Formula  Case  Method  Remark  ²H quadrupole coupling C_Q (eQV_zz/h) [MHz]  EFG asymmetry parameter η
low-density a-InGaZnO4 (ρ = 5.53 g/cm³)  H atom (of a hydroxyl; nearest O at 0.964 and 2.44 Å; its O has Ga at 2.12 Å (which has 5 O), In at 2.23 Å (6 O), In at 2.27 Å (5 O)) at interstitial H (charge +1; as a hydroxyl; nearest metals In at 2.6 Å, Ga at 2.6 Å, In at 3.0 Å, Ga at 3.0 Å and Zn at 3.5 Å)  LAK on r2SCAN geometries  such values missed their lab check, which had only other elements; a learned potential made the glass; includes a lasting rearrangement of the glass  0.309  0.03